Calculated properties

With r2SCAN, we obtain for Sr8IrGa2 (C2/m, no. 12) a spectral extent of optical hyperbolicity of 0.00 eV and a ⟨ε_2^inter⟩ (800–2500 nm) of 25.
With r2SCAN, we obtain for Cu2AuGe (Pnma, no. 62) a spectral extent of optical hyperbolicity of 0.00 eV and a ⟨ε_2^inter⟩ (800–2500 nm) of 53.
With r2SCAN, we obtain for Ba2Pd8As (Amm2, no. 38) a spectral extent of optical hyperbolicity of 0.00 eV and a ⟨ε_2^inter⟩ (800–2500 nm) of 31.
Calculations on AgSn3Se6 (R3, no. 146) with r2SCAN+rVV10 yield a spectral extent of optical hyperbolicity of 0.11 eV and a ⟨ε_2^inter⟩ (800–2500 nm) of 6.8.
With r2SCAN, we obtain for Zr2Au3Ga (Fmmm) a spectral extent of optical hyperbolicity of 0.00 eV and a ⟨ε_2^inter⟩ (800–2500 nm) of 29.
With r2SCAN, we obtain for Y3AgZn8 (R3m, no. 160) a spectral extent of optical hyperbolicity of 0.00 eV and a ⟨ε_2^inter⟩ (800–2500 nm) of 54.
Calculations on YAu4Sn (P6/mmm) with r2SCAN yield a spectral extent of optical hyperbolicity of 0.00 eV and a ⟨ε_2^inter⟩ (800–2500 nm) of 50.
Calculations on La3Ni4Zn2 (C2/m) with r2SCAN yield a spectral extent of optical hyperbolicity of 0.00 eV and a ⟨ε_2^inter⟩ (800–2500 nm) of 44.
With r2SCAN, we obtain for TiCo2 (P63/mmc, no. 194) a spectral extent of optical hyperbolicity of 0.00 eV and a ⟨ε_2^inter⟩ (800–2500 nm) of 61.
With r2SCAN, we obtain for Ba2AlGe (Amm2, no. 38) a spectral extent of optical hyperbolicity of 0.00 eV and a ⟨ε_2^inter⟩ (800–2500 nm) of 12.
With r2SCAN, we obtain for Sc3Pt2Au3 (P-62m) a spectral extent of optical hyperbolicity of 0.00 eV and a ⟨ε_2^inter⟩ (800–2500 nm) of 39.
Calculations on Y3Pt4Al4 (Immm, no. 71) with r2SCAN yield a spectral extent of optical hyperbolicity of 0.00 eV and a ⟨ε_2^inter⟩ (800–2500 nm) of 42.
With r2SCAN, we obtain for Ba2RhC2 (P-3m1, no. 164) a spectral extent of optical hyperbolicity of 0.00 eV and a ⟨ε_2^inter⟩ (800–2500 nm) of 4.0.
Calculations on V6CP2 (C2/m, no. 12) with r2SCAN yield a spectral extent of optical hyperbolicity of 0.00 eV and a ⟨ε_2^inter⟩ (800–2500 nm) of 47.
With r2SCAN, we obtain for Mg3Ge2 (P43212, no. 96) a spectral extent of optical hyperbolicity of 0.00 eV and a ⟨ε_2^inter⟩ (800–2500 nm) of 49.
Calculations on NiRh2Te2 (Ibam) with r2SCAN yield a spectral extent of optical hyperbolicity of 0.00 eV and a ⟨ε_2^inter⟩ (800–2500 nm) of 39.
Calculations on Mg5Ga4Sn (P4/mmm, no. 123) with r2SCAN yield a spectral extent of optical hyperbolicity of 0.00 eV and a ⟨ε_2^inter⟩ (800–2500 nm) of 27.
Calculations on Y2GeSi2 (Immm, no. 71) with r2SCAN yield a spectral extent of optical hyperbolicity of 0.00 eV and a ⟨ε_2^inter⟩ (800–2500 nm) of 36.
With r2SCAN, we obtain for Ni6CuAl5 (Immm, no. 71) a spectral extent of optical hyperbolicity of 0.00 eV and a ⟨ε_2^inter⟩ (800–2500 nm) of 11.
Calculations on MoPd6Ag (P4/mmm) with r2SCAN yield a spectral extent of optical hyperbolicity of 0.00 eV and a ⟨ε_2^inter⟩ (800–2500 nm) of 60.
With r2SCAN, we obtain for Y4AgIn (P4/mmm, no. 123) a spectral extent of optical hyperbolicity of 0.00 eV and a ⟨ε_2^inter⟩ (800–2500 nm) of 30.
Calculations on Mo2Rh3Zn (P4/mmm, no. 123) with r2SCAN yield a spectral extent of optical hyperbolicity of 0.00 eV and a ⟨ε_2^inter⟩ (800–2500 nm) of 42.
With r2SCAN+rVV10, we obtain for Au2Sb3 (R-3m, no. 166) a spectral extent of optical hyperbolicity of 0.00 eV and a ⟨ε_2^inter⟩ (800–2500 nm) of 67.
With r2SCAN, we obtain for CaPdPt2Si2 (P-3m1) a spectral extent of optical hyperbolicity of 1.09 eV and a ⟨ε_2^inter⟩ (800–2500 nm) of 23.